HISS predicts that orthorhombic SrYAgSTe2 (010) (Cmcm) (21.4 Å film) (remark: doubtful: it includes the strain energy of another functional's geometry) has a surface energy of 0.5 J/m2.
optB86b-vdW predicts that a neutral V_Y center (site 1 of 2) in monoclinic ordered YSc1.5In0.5N3 (Pm) (24-atom cell, from the pure elements) (remark: doubtful: it includes the strain energy of another functional's geometry) has a formation energy of 9.2 eV.
r2SCAN meta-GGA predicts that a neutral Ga vacancy in Zr3Ru4Ga (P4/mmm) (32-atom cell) has a largest shift of a host atom of 0.088 Å.
r2SCAN+D3(BJ) gives an ultrathin sheet of orthorhombic ordered W0.5Mo0.5S1.5Se0.5 (Pmc21) (2 layers) (remark: doubtful) an ionization potential of 5.8 eV.
DFT (PBEsol) gives an Y_Ca center in triclinic CaAl3Ge (P1) (1 in 5) a lattice constant a of 4.198 Å, a lattice constant b of 4.209 Å, a lattice constant c of 6.314 Å, a mean distance from the doped site to its 16 nearest neighbours of 3.364 Å and a change in volume per atom of -1.220 %.
HSE06 hybrid DFT predicts that orthorhombic HfTi2C (100) (Cmmm) (6.9 Å film) has a work function of 4.2 eV.
r2SCAN meta-GGA gives orthorhombic FeCuGe4 (Fmmm) a lattice constant a of 8.346 Å, a lattice constant b of 8.348 Å and a lattice constant c of 10.07 Å.
DFT (PBEsol) predicts that a neutral V_O center (site 3 of 3) in tetragonal Ba3Ta2O7 (I4/mmm) (24-atom cell, from the pure elements) has a formation energy of 6.5 eV.
DFT (PBEsol) predicts that a Zn_Ni center in tetragonal NiCr2S4 (I41/amd) (1 in 4) (remark: doubtful) has a lattice constant a of 6.797 Å, a lattice constant c of 9.615 Å, a mean distance from the doped site to its 4 nearest neighbours of 2.278 Å and a change in volume per atom of 2.250 %.
DFT (PBEsol) gives RuCo2Al (Fm-3m) an elastic Debye temperature of 463.5 K.
DFT (PBEsol) predicts that the (001) surface of In3Te (Pnma) (12.9 Å film) has a mean distance to the nearest neighbour of 3.028 Å, a distance between the film's outermost nuclei of 11.46 Å and a shortest distance between two atoms of 2.986 Å.
r2SCAN meta-GGA gives the (100) surface of Sc2GeTe4 (I-4m2) (8.7 Å film) a calculated smallest direct gap of 0.726 eV.
DFT (PBEsol) predicts that hexagonal YPt2Ge (P63/mmc) has a lowest optical phonon at the zone centre (negative if imaginary) of 64.83 cm⁻¹.
MACE-MPA-0 (machine-learned potential) gives orthorhombic ordered Hf1.5Zr0.5Au2In (Amm2) a transverse speed of sound in a polycrystal of 1.738 km/s and an elastic Debye temperature of 213.0 K.
DFT (PBEsol) predicts that Si substituting for Ge in Ti5Ge3 (P63/mcm) (1 in 12) has a density of states within about 0.4 eV of the Fermi level of 0.736 states/eV per atom.
r2SCAN meta-GGA gives the (10-10) surface of ZrPtSi (P63mc) (10.9 Å film) (remark: doubtful: the cells may differ in a second way, such as a distortion that only some of them made, so their differences needn't come from the stated change) a density of states within about 0.2 eV of the Fermi level of 0.684 states/eV per atom.
optB88-vdW predicts that a Ga_Ge center (site 7 of 9) in trigonal Sn2Ge9Si (P3m1) (1 in 36) (remark: doubtful: it includes the strain energy of another functional's geometry) has a substitution energy of 0.1 eV.
r2SCAN+SOC gives a Mo_W center in cubic BaW4O12 (Im-3m) (1 in 8) a density of states within about 0.4 eV of the Fermi level of 0.172 states/eV per atom.
r2SCAN meta-GGA predicts that an I_S center (next to 4 Hg) in orthorhombic ordered Hg0.75Zn0.25S0.5Se0.5 (Pmm2) (1 in 8) (remark: doubtful) has a substitution energy of 0.3 eV.
vdW-DF3-opt2 predicts that orthorhombic Y3AlN (110) (Cmcm) (13.6 Å film) has a density of states within about 0.4 eV of the Fermi level of 0.825 states/eV per atom.
DFT (PBEsol) predicts that the (110) surface of Cs2KRhF6 (Fm-3m) (6.4 Å film) has a surface energy of 0.3 J/m2.
DFT-LDA gives tetragonal Ca4Mg (101) (I4/m) (11.1 Å film) a work function of 2.8 eV.
AM05 gives RuFeSi (Cmcm) a density of states within about 0.4 eV of the Fermi level of 0.917 states/eV per atom, a spin polarisation near the Fermi level of -20.67 % and a largest spin moment on one atom of 1.829 μB.
HSE06 hybrid DFT predicts that trigonal SnHgS2 (11-20) (P-3m1) (3.6 Å film) has a calculated smallest direct gap of 2.524 eV.